Calculated properties

Q: What does r2SCAN ΔSCF on r2SCAN+rVV10 geometries give for a surface W atom (bonded to 2 H and 10 W, and to C and Hf of the adsorbate; 0.1 Å above the adsorbate-free surface's top heavy atom) beside reacted HfCp2Cl2 (split into C10H9ClHf (on W), H (on W) and Cl (on W)) on clean (110) surface of tungsten (coverage 0.88 per nm²) (remark: its lab check passed, but had no case like this; other products may be lower)?
A: The W 4f7/2 core-level binding energy (CLBE, Fermi-level reference, aligned to one measured peak) is 31.42 eV, the W 4f7/2 CLS relative to the substrate component is 0.03 eV, the W 4f7/2 XPS shift due to initial-state effects, measured from the substrate's own peak is 0.19 eV and the screening component of the substrate-referenced tungsten 4f7/2 binding-energy shift is -0.16 eV.